Relaxed structures from a DFT study of these cases:
- the reaction Cu(SMe2)* + SMe2(g) → Cu(SMe2)2* at a top Cu atom (originally bonded to 3 Cl) on CuCl(110)
- the reaction Cu(SMe2)2* + Cl* → Cu vacancy + CuCl(SMe2)2(g) at a top Cu atom (originally bonded to 3 Cl) on CuCl(110)
- the reaction Cu* + Cl* → Cu vacancy + CuCl(g) at a top Cu atom (originally bonded to 3 Cl) on CuCl(110)
- the reaction Cu* + Cl* + 2 SMe2(g) → Cu vacancy + CuCl(SMe2)2(g) at a top Cu atom (originally bonded to 3 Cl) on CuCl(110)
- the etch reaction CuCl(s) + 2 SMe2(g) → CuCl(SMe2)2(g) of bulk CuCl (F-43m)
- a top Cu atom (originally bonded to 3 Cl) carrying 1 SMe2 on CuCl(110)
- a top Cu atom (originally bonded to 3 Cl) carrying 2 SMe2 on CuCl(110)

They can include metastable forms and reference structures, such as a clean host or a free molecule. Learned potentials proposed many of the starting structures, and made any amorphous part.

A slab (C4Cl40Cu40H12S2), relaxed in r2SCAN+rVV10 with the first 32 atoms held:
98
Lattice="13.0353 0 0 -4.3451 12.2898 0 0 0 27.5" pbc="T T F"
Cl 12.092 0.632 6
Cl 7.573 3.756 6.148
Cl -0.889 9.803 6.06
Cl 0.627 3.82 6.333
Cl 3.107 6.953 6.313
Cl 5.099 0.715 6.448
Cl 9.608 7.147 6.45
Cl 5.309 10.296 6.463
Cu 8.016 5.711 7.099
Cu 1.366 5.764 7.077
Cu 10.294 0.225 7.222
Cu 11.758 2.483 7.181
Cu 5.871 2.699 7.224
Cu 3.611 8.974 7.188
Cu -2.691 9.455 7.328
Cu -1.094 11.67 7.266
Cu 2.145 3.43 7.918
Cu 6.045 8.844 7.964
Cu 6.531 0.424 8.143
Cu -1.965 7.074 8.071
Cl 1.945 0.923 8.221
Cl 4.275 4.064 8.2
Cu 4.342 6.754 8.201
Cu 12.612 0.35 8.257
Cu 8.169 3.28 8.26
Cl 10.572 4.003 8.264
Cu -0.366 9.421 8.283
Cl 8.449 10.142 8.255
Cl 1.986 10.181 8.281
Cl 8.697 0.835 8.622
Cl 6.624 6.789 8.587
Cl 0.17 7.002 8.607
Cu 11.792 2.778 9.718
Cu 3.252 8.98 9.711
Cu 5.344 2.879 9.803
Cu 3.276 0.179 9.882
Cu -3.24 9.296 9.861
Cl 0.991 3.694 10.07
Cl 9.826 7.003 10.204
Cl 5.454 9.813 10.191
Cl 5.458 0.68 10.259
Cl 7.496 3.901 10.314
Cl 3.258 6.789 10.262
Cl -1.1 10.067 10.346
Cl 11.812 0.615 10.363
Cu 1.123 5.904 10.668
Cu 7.806 6.143 10.823
Cu 5.135 11.751 11.157
Cl 2.109 9.796 11.826
Cl 11.021 3.877 11.88
Cl 2.213 0.775 12.016
Cl 4.454 3.737 11.963
Cu 2.217 3.816 12.028
Cl 8.673 10.028 12.016
Cl 8.677 1.259 12.11
Cl -0.226 6.958 12.201
Cu 0.048 0.242 12.31
Cu 8.774 3.94 12.256
Cu 10.381 6.071 12.298
Cl 6.292 7.044 12.276
Cu -0.264 9.302 12.343
Cu 6.294 9.629 12.312
Cu 2.789 11.904 12.317
Cu 3.999 5.877 12.414
Cu 1.572 5.943 13.229
Cu 3.859 9.657 13.187
Cu -1.029 11.592 13.222
Cu -0.699 2.588 13.258
Cu -2.673 9.438 13.328
Cu 8.025 6.088 13.364
Cl 5.452 0.384 13.715
Cu 5.088 11.969 13.728
Cl 1.012 3.848 13.991
Cl 3.201 7.278 13.996
Cl 11.703 0.627 14.064
Cl 7.703 3.962 14.243
Cl 9.787 7.228 14.154
Cl -0.828 9.81 14.529
Cl 5.647 9.825 14.484
H 4.359 4.413 14.674
H 3.292 2.029 14.839
Cu 6.516 2.02 15.085
S 8.267 0.681 15.51
C 4.541 4.476 15.747
C 3.437 1.959 15.917
H 5.397 5.122 15.929
H 2.525 11.138 15.978
H 9.854 2.328 16.066
H 3.565 0.915 16.2
H 3.663 4.865 16.261
H 2.586 2.39 16.442
S 4.94 2.839 16.401
C 9.461 1.469 16.607
C 3.307 11.635 16.552
H 10.269 0.773 16.833
H 4.115 10.935 16.766
H 8.953 1.799 17.512
H 2.889 12.051 17.467

A slab (C4Cl40Cu40H12S2), relaxed in r2SCAN+rVV10 with the first 32 atoms held:
98
Lattice="13.0353 0 0 -4.3451 12.2898 0 0 0 27.5" pbc="T T F"
Cl 12.092 0.632 6
Cl 7.573 3.756 6.148
Cl -0.889 9.803 6.06
Cl 0.627 3.82 6.333
Cl 3.107 6.953 6.313
Cl 5.099 0.715 6.448
Cl 9.608 7.147 6.45
Cl 5.309 10.296 6.463
Cu 8.016 5.711 7.099
Cu 1.366 5.764 7.077
Cu 10.294 0.225 7.222
Cu 11.758 2.483 7.181
Cu 5.871 2.699 7.224
Cu 3.611 8.974 7.188
Cu -2.691 9.455 7.328
Cu -1.094 11.67 7.266
Cu 2.145 3.43 7.918
Cu 6.045 8.844 7.964
Cu 6.531 0.424 8.143
Cu -1.965 7.074 8.071
Cl 1.945 0.923 8.221
Cl 4.275 4.064 8.2
Cu 4.342 6.754 8.201
Cu 12.612 0.35 8.257
Cu 8.169 3.28 8.26
Cl 10.572 4.003 8.264
Cu -0.366 9.421 8.283
Cl 8.449 10.142 8.255
Cl 1.986 10.181 8.281
Cl 8.697 0.835 8.622
Cl 6.624 6.789 8.587
Cl 0.17 7.002 8.607
Cu 11.798 2.799 9.728
Cu 3.286 9.025 9.718
Cu 5.439 2.97 9.814
Cu -3.227 9.325 9.864
Cu -1.259 12.144 9.851
Cl 0.989 3.722 10.051
Cl 5.287 0.709 10.169
Cl 9.845 6.971 10.184
Cl 5.463 9.843 10.172
Cl 3.278 6.831 10.285
Cl 11.829 0.624 10.377
Cl 7.569 3.853 10.353
Cl -1.061 9.929 10.397
Cu 1.147 5.911 10.681
Cu 7.822 6.117 10.821
Cu 5.347 11.927 10.972
Cl 2.183 0.807 11.9
Cl 4.465 3.713 11.934
Cl 11.057 3.876 11.896
Cl 2.285 9.939 11.91
Cu 2.212 3.702 12.006
Cl 8.646 9.972 12.003
Cl 8.349 0.92 12.138
Cu 10.53 6.229 12.243
Cl -0.127 7.028 12.229
Cu 1.717 12.208 12.179
Cu 8.854 3.972 12.304
Cl 6.355 6.984 12.321
Cu 6.252 9.806 12.289
Cu 0.101 0.232 12.394
Cu 3.995 5.826 12.412
Cu 0.15 9.501 12.494
Cu -0.748 11.83 13.137
Cu 1.575 5.839 13.22
Cu -0.63 2.602 13.266
Cu 8.225 6.311 13.314
Cu 9.748 8.525 13.257
Cu 3.947 9.445 13.288
Cu 5.083 11.848 13.634
Cl 11.666 0.645 14.016
Cl 1.115 3.764 14.041
Cl 3.22 7.209 14.01
Cl 5.274 0.703 14.113
Cl -1.39 9.885 14.064
Cl 7.744 3.989 14.216
Cl 10.082 6.717 14.488
Cl 5.766 9.786 14.505
H 4.231 3.964 14.795
Cu 6.826 2.153 15.352
H 5.373 5.163 15.444
S 8.335 0.529 15.552
C 4.618 4.424 15.705
H 2.371 11.13 15.843
H 3.592 1.77 16.02
H 10.12 1.877 16.3
H 3.814 4.897 16.269
C 3.215 11.458 16.449
H 3.934 10.647 16.563
C 9.613 1.014 16.728
S 5.416 3.17 16.736
H 10.323 0.197 16.848
C 4 2.075 16.982
H 2.861 11.811 17.417
H 4.348 1.197 17.524
H 3.246 2.597 17.57
H 9.151 1.283 17.677

A slab (C4Cl40Cu40H12S2), relaxed in r2SCAN+rVV10 with the first 32 atoms held:
98
Lattice="13.0353 0 0 -4.3451 12.2898 0 0 0 27.5" pbc="T T F"
Cl 12.092 0.632 6
Cl 7.573 3.756 6.148
Cl -0.889 9.803 6.06
Cl 0.627 3.82 6.333
Cl 3.107 6.953 6.313
Cl 5.099 0.715 6.448
Cl 9.608 7.147 6.45
Cl 5.309 10.296 6.463
Cu 8.016 5.711 7.099
Cu 1.366 5.764 7.077
Cu 10.294 0.225 7.222
Cu 11.758 2.483 7.181
Cu 5.871 2.699 7.224
Cu 3.611 8.974 7.188
Cu -2.691 9.455 7.328
Cu -1.094 11.67 7.266
Cu 2.145 3.43 7.918
Cu 6.045 8.844 7.964
Cu 6.531 0.424 8.143
Cu -1.965 7.074 8.071
Cl 1.945 0.923 8.221
Cl 4.275 4.064 8.2
Cu 4.342 6.754 8.201
Cu 12.612 0.35 8.257
Cu 8.169 3.28 8.26
Cl 10.572 4.003 8.264
Cu -0.366 9.421 8.283
Cl 8.449 10.142 8.255
Cl 1.986 10.181 8.281
Cl 8.697 0.835 8.622
Cl 6.624 6.789 8.587
Cl 0.17 7.002 8.607
Cu 11.787 2.769 9.712
Cu 3.255 8.983 9.71
Cu 5.32 2.868 9.802
Cu 3.279 0.254 9.906
Cu -3.221 9.31 9.855
Cl 0.992 3.693 10.072
Cl 9.824 7.014 10.204
Cl 5.464 9.797 10.191
Cl 5.472 0.678 10.277
Cl 7.488 3.893 10.314
Cl 3.26 6.792 10.261
Cl -1.095 10.091 10.341
Cl 11.815 0.613 10.363
Cu 1.124 5.904 10.666
Cu 7.815 6.128 10.821
Cu 5.114 11.676 11.246
Cl 2.11 9.813 11.823
Cl 11.021 3.882 11.873
Cl 2.213 0.782 12.037
Cl 4.45 3.741 11.967
Cu 2.212 3.827 12.036
Cl 8.683 10.033 12.02
Cl 8.692 1.244 12.112
Cu 8.774 3.946 12.243
Cl -0.227 6.967 12.193
Cu 0.034 0.251 12.302
Cu 10.386 6.081 12.292
Cl 6.304 7.042 12.28
Cu -0.268 9.311 12.329
Cu 6.328 9.569 12.311
Cu 2.754 11.936 12.32
Cu 3.99 5.88 12.417
Cu 3.888 9.733 13.149
Cu 1.572 5.96 13.235
Cu -1.043 11.583 13.233
Cu -0.709 2.598 13.258
Cu -2.662 9.438 13.33
Cu 8.037 6.087 13.367
Cl 5.443 0.399 13.742
Cu 5.095 12.018 13.782
Cl 0.999 3.867 13.991
Cl 3.202 7.299 13.982
Cl 11.716 0.639 14.082
Cl 7.714 3.96 14.237
Cl 9.795 7.232 14.155
Cl -0.811 9.801 14.528
Cl 5.654 9.853 14.475
H 4.424 4.466 14.675
H 3.295 2.091 14.83
Cu 6.512 2.033 15.099
S 8.273 0.712 15.543
C 4.577 4.52 15.753
C 3.429 2.019 15.909
H 5.434 5.156 15.964
H 2.547 11.16 16.028
H 9.847 2.375 16.087
H 3.538 0.974 16.195
H 3.688 4.914 16.243
H 2.579 2.464 16.426
S 4.94 2.876 16.407
C 9.463 1.515 16.634
C 3.332 11.662 16.593
H 4.145 10.967 16.799
H 10.277 0.829 16.862
H 8.954 1.847 17.537
H 2.922 12.078 17.512

A slab (C4Cl40Cu40H12S2), relaxed in r2SCAN+rVV10 with the first 32 atoms held:
98
Lattice="13.0353 0 0 -4.3451 12.2898 0 0 0 27.5" pbc="T T F"
Cl 12.092 0.632 6
Cl 7.573 3.756 6.148
Cl -0.889 9.803 6.06
Cl 0.627 3.82 6.333
Cl 3.107 6.953 6.313
Cl 5.099 0.715 6.448
Cl 9.608 7.147 6.45
Cl 5.309 10.296 6.463
Cu 8.016 5.711 7.099
Cu 1.366 5.764 7.077
Cu 10.294 0.225 7.222
Cu 11.758 2.483 7.181
Cu 5.871 2.699 7.224
Cu 3.611 8.974 7.188
Cu -2.691 9.455 7.328
Cu -1.094 11.67 7.266
Cu 2.145 3.43 7.918
Cu 6.045 8.844 7.964
Cu 6.531 0.424 8.143
Cu -1.965 7.074 8.071
Cl 1.945 0.923 8.221
Cl 4.275 4.064 8.2
Cu 4.342 6.754 8.201
Cu 12.612 0.35 8.257
Cu 8.169 3.28 8.26
Cl 10.572 4.003 8.264
Cu -0.366 9.421 8.283
Cl 8.449 10.142 8.255
Cl 1.986 10.181 8.281
Cl 8.697 0.835 8.622
Cl 6.624 6.789 8.587
Cl 0.17 7.002 8.607
Cu 11.836 2.839 9.718
Cu 3.26 8.987 9.709
Cu 5.51 2.978 9.785
Cu -3.202 9.305 9.847
Cu -1.179 12.254 9.867
Cl 0.988 3.749 10.051
Cl 5.381 9.944 10.109
Cl 5.376 0.693 10.245
Cl 9.884 6.961 10.196
Cl 3.265 6.813 10.283
Cl 11.853 0.666 10.377
Cl 7.64 3.773 10.385
Cl -1.054 9.991 10.368
Cu 1.108 5.946 10.695
Cu 5.318 12.135 10.727
Cu 7.89 6.025 10.797
Cl 2.226 0.842 11.934
Cl 4.448 3.671 11.862
Cl 11.077 3.906 11.915
Cl 2.336 9.873 11.933
Cl 8.612 10 11.869
Cu 2.202 3.69 12.028
Cl 6.334 7.04 12.143
Cu 6.119 9.454 12.146
Cl 8.413 0.788 12.333
Cu 10.51 6.287 12.309
Cl -0.119 7.08 12.274
Cu 1.748 12.086 12.311
Cu 0.146 0.201 12.379
Cu 4.029 5.758 12.408
Cu 0.169 9.645 12.449
Cu 8.987 4.065 12.527
Cu 1.588 5.86 13.197
Cu 9.575 8.542 13.182
Cu -0.632 11.962 13.23
Cu -0.622 2.597 13.276
Cu 8.155 6.353 13.322
Cu 5.351 11.582 13.318
Cu 3.817 9.402 13.669
Cl -1.497 10.002 13.907
Cl 11.711 0.632 14.006
Cl 1.103 3.79 14.041
Cl 7.427 4.239 14.014
Cl 3.328 7.068 14.073
Cl 5.364 0.878 14.192
Cl 6.07 9.755 14.377
Cl 10.018 6.88 14.528
Cu 7.336 0.108 15.067
H 0.579 9.961 15.254
S 2.902 10.275 15.561
S 8.739 1.633 15.843
H 1.341 8.526 15.987
C 1.288 9.615 16.003
H 6.961 3.083 16.414
H 10.434 0.098 16.472
H 4.887 10.044 16.837
C 9.805 0.787 17.034
C 7.736 2.597 17
H 3.828 8.624 17.005
C 3.862 9.713 16.982
H 0.995 9.985 16.984
H 10.439 1.524 17.526
H 8.367 3.354 17.466
H 9.213 0.245 17.771
H 7.294 1.946 17.754
H 3.445 10.136 17.894

A molecule (C4ClCuH12S2), relaxed in r2SCAN+rVV10:
20
C4ClCuH12S2
Cu 0.223 0.049 0.157
Cl -1.58 -0.359 -1.044
S 1.503 -1.743 0.276
C 1.605 -2.172 -1.479
C 0.276 -2.974 0.782
H 2.296 -1.473 -1.945
H 0.618 -2.071 -1.93
H 1.99 -3.186 -1.58
H 0.074 -2.816 1.84
H 0.686 -3.972 0.635
H -0.638 -2.826 0.206
S 0.221 2.132 0.881
C -0.104 3.002 -0.673
C -1.442 2.22 1.589
H 0.821 3 -1.246
H -0.881 2.473 -1.224
H -0.396 4.029 -0.456
H -1.419 1.691 2.539
H -1.707 3.263 1.759
H -2.145 1.733 0.912

A molecule (C4ClCuH12S2), relaxed in r2SCAN+rVV10:
20
C4ClCuH12S2
Cu 0.184 -0.466 0.07
Cl -1.019 -2.271 -0.16
S 0.72 0.117 2.074
C -0.626 -0.506 3.107
C 0.512 1.894 2.337
H -0.663 -1.581 2.942
H -0.424 -0.285 4.155
H -1.574 -0.072 2.794
H 1.262 2.398 1.731
H 0.675 2.131 3.388
H -0.481 2.215 2.028
S 0.646 0.365 -1.943
C -1 0.336 -2.693
C 1.328 -1.114 -2.729
H -1.493 -0.599 -2.431
H -1.558 1.175 -2.283
H -0.906 0.454 -3.772
H 1.383 -0.959 -3.806
H 0.703 -1.971 -2.478
H 2.331 -1.261 -2.331
